PBEsol predicts that Sn3SiO8 (space group R-3, no. 148) (biaxially strained by -1% in the (0001) plane) has an energy relative to the unstrained cell of 3.731 meV/atom and a mean in-plane stress, positive in tension of -5.584 GPa.

r2SCAN+rVV10 gives SrPbHf2O6 (space group I-42m) a calculated smallest direct gap of 3.963 eV.

PET-OMAD-S (machine-learned potential) predicts that In3BN4 (space group Pm) has a formation energy of -0.01 eV per atom.

GLLB-SC gives Al2O3 (space group P3121) a calculated smallest direct gap of 7.194 eV. As measured, Al2O3 (sapphire, R-3c) has a band gap of 9.0 eV.